Computed values

compound	space group	functional	ΘD (elastic) [K]
rhombohedral AuScO2	R-3m, No. 166	MACE-MPA-0 (machine-learned potential)	297.6
orthorhombic TiPd3Au2	Cmmm, No. 65	DFT-PBEsol	308.5